ordered Sn0.5Si0.5O2 (P2, monoclinic)
functional: DFT-PBE
average distance from the Sn site to its 4 nearest neighbors: 1.955 Å